{"formula": "Cu3CrS4", "sg": "P-43m", "xc": "DFT (r2SCAN)", "bare plasma frequency ωpl [eV]": 1.51, "root mean square (RMS) electron velocity on the Fermi surface [×10⁵ m/s]": 2.42, "ρλ [×10⁻¹⁶ Ω m²]": 52.7, "spin polarisation of the current [%]": 100}
{"formula": "Sc3Ga4", "sg": "I4/mmm", "xc": "DFT (r2SCAN)", "bare plasma frequency ωpl [eV]": 4.25, "root mean square (RMS) electron velocity on the Fermi surface [×10⁵ m/s]": 4.67, "ρλ [×10⁻¹⁶ Ω m²]": 13.7, "ωp,min [eV]": 4.11, "maximum plasma energy ħω_p [eV]": 4.53, "resistivity scaling figure of merit ρλ for the best axis [×10⁻¹⁶ Ω m²]": 13.5}
{"formula": "CrB-type YCo", "sg": "Cmcm", "xc": "DFT (r2SCAN)", "bare plasma frequency ωpl [eV]": 1.95, "root mean square (RMS) electron velocity on the Fermi surface [×10⁵ m/s]": 3.50, "ρλ [×10⁻¹⁶ Ω m²]": 48.7, "ωp,min [eV]": 1.54, "maximum plasma energy ħω_p [eV]": 2.23, "resistivity scaling figure of merit ρλ for the best axis [×10⁻¹⁶ Ω m²]": 38.5}
{"formula": "Sc3PS2", "sg": "P-3m1", "xc": "DFT (r2SCAN)", "bare plasma frequency ωpl [eV]": 5.48, "root mean square (RMS) electron velocity on the Fermi surface [×10⁵ m/s]": 6.80, "ρλ [×10⁻¹⁶ Ω m²]": 11.8, "ωp,min [eV]": 5.46, "maximum plasma energy ħω_p [eV]": 5.49, "resistivity scaling figure of merit ρλ for the best axis [×10⁻¹⁶ Ω m²]": 11.7}